First-principles data

O vacancy with added NH near the a-HfO$_{2}$/a-InGaZn$_{4}$O$_{7}$ interface, at a depth of 0.2 Å in amorphous HfO$_{2}$ from interface 1; HISS (remark: one site in one model; the passivant doesn't stay bonded at the defect; the defect moves or rebonds away from this site; a nearby site is lower; a lower state of another sort isn't counted; includes a wider rearrangement of the stack; an unsure charge correction; the same calculation in HSE06 missed its lab check); +6/+5 CTL referenced to the VBM of amorphous InGaZn$_{4}$O$_{7}$: 1.39 eV